DFT results

formula; symmetry; functional; wavelength of the reflectance dip [nm]; reflectivity at the dip [%]
Ti6ZnIn; P4/mmm, no. 123; r2SCAN; 390; 49
La6RhIr2Pd; R3; r2SCAN; 610; 43
V2Pd2C; R-3m; r2SCAN; 720; 54
LaAg3Zn; I4mm, no. 107; r2SCAN; 500; 57